First-principles data

1. orthorhombic ordered Mg₀.₅Zn₀.₅O(010) surface in Pmc2₁, orthorhombic, 16.8 Å thick film: HSE06@PBE CBM depth below vacuum 3.23 eV
2. beta-mercury sulfide(110) surface, 10.4 Å thick film: r²SCAN CBM depth below vacuum 4.99 eV
3. AlSb in F-43m, (110) surface, 17.5 Å film: optB86b-vdW CBM depth below vacuum 4.32 eV; vs expt.: electron affinity 3.65 eV (single crystal, (110) face, photoelectric threshold minus gap)
4. orthorhombic silver sulfate(001) surface, 9.2 Å thick film: PBE CBM depth below vacuum 4.92 eV